Compound, System, Method, Remark, "SAM thickness (uncoated surface's top atom to molecules' top atom, H atoms excluded) [Å]"
uncoated rutile-phase TiO2(110), "ordered monolayer of the thiol C11H24OS (R-SH → RS* + H*, R = 11-hydroxyundecyl, H* on a surface anion), 2.61 molecules per square nanometre, with 1 in the computational cell", rev-vdW-DF2, this kind of calculation missed its lab check; sensitive to the slab's thickness, 7.7
bare Al(111), "ordered monolayer of the phosphonic acid C11H25O3P (R-PO(OH)2 → RPO3H* + ½ H2, R = undecyl), 4.15 molecules per nm², 2 per cell", rev-vdW-DF2, this kind of calculation missed its lab check, 13.9
bare m-HfO2(001) surface, "ordered monolayer of the thiol C6HF5S (R-SH → RS* + H*, R = pentafluorophenyl, H* on a surface anion), 1.9 molecules per square nanometre, with 1 in the computational cell", rev-vdW-DF2, this kind of calculation missed its lab check; the reference surface relaxed to a lower form, 4.6
bare AlN(10-10), "ordered monolayer of the carboxylic acid C7H6O2 (R-COOH → RCOO* + H*, R = phenyl, H* on a surface anion), 3.24 molecules per nm², 1 per cell", rev-vdW-DF2, this kind of calculation missed its lab check, 5.3
dimerized Ge(100)-(2×1) with each dimer atom's dangling bond saturated by one H, "ordered monolayer of the alkene C9H10 (Ge-H* + R-CH=CH2 → Ge-CH2CH2R*, R = benzyl), 3.13 molecules per square nanometre, with 2 in the computational cell", rev-vdW-DF2, this kind of calculation missed its lab check, 6.0
"4H-SiC(0001), with one OH on each top Si atom", "ordered monolayer of the silanetriol C6H7F9O3Si (O-H* + R-Si(OH)3 → O-Si(OH)2R* + H2O, R = 1H,1H,2H,2H-perfluorohexyl), 3.05 molecules per nm², 1 per cell", rev-vdW-DF2, this kind of calculation missed its lab check; on the hexagonally stacked one of this polytype's two terraces; the silanes aren't cross-linked, 8.9
unmodified TiN (100) surface, "ordered monolayer of the phosphonic acid C6H2F5O3P (R-PO(OH)2 → RPO3H* + ½ H2, R = pentafluorophenyl), 2.8 molecules per square nanometre, with 1 in the computational cell", rev-vdW-DF2, this kind of calculation missed its lab check, 7.3
bare β-Ga2O3(010), "ordered monolayer of the amine C10H6F17N (R-NH2 → RNH2*, R = 1H,1H,2H,2H-perfluorodecyl), 2.91 molecules per nm², 2 per cell", rev-vdW-DF2, this kind of calculation missed its lab check, 11.9
unmodified NiAl (110) surface, "ordered monolayer of the phosphonic acid C10H6F17O3P (R-PO(OH)2 → RPO3H* + ½ H2, R = 1H,1H,2H,2H-perfluorodecyl), 2.89 molecules per square nanometre, with 1 in the computational cell", rev-vdW-DF2, this kind of calculation missed its lab check, 13.0
pristine Ag(111), "ordered monolayer of the alcohol C12H26O (R-OH → RO* + ½ H2, R = dodecyl), 4.63 molecules per square nanometre, with 1 in the computational cell", rev-vdW-DF2, this kind of calculation missed its lab check, 13.8
bare ZnO(10-10) in the wurtzite structure, "ordered monolayer of the carboxylic acid C7H6O2 (R-COOH → RCOO* + H*, R = phenyl, H* on a surface anion), 2.98 molecules per square nanometre, with 1 in the computational cell", rev-vdW-DF2, this kind of calculation missed its lab check, 4.6
bare Pd(111), "ordered monolayer of the amine C4H11N (R-NH2 → RNH2*, R = butyl), 5.09 molecules per nm², 1 per cell", rev-vdW-DF2, this kind of calculation missed its lab check; r2SCAN+rVV10's magnetism here may be an artefact, 6.6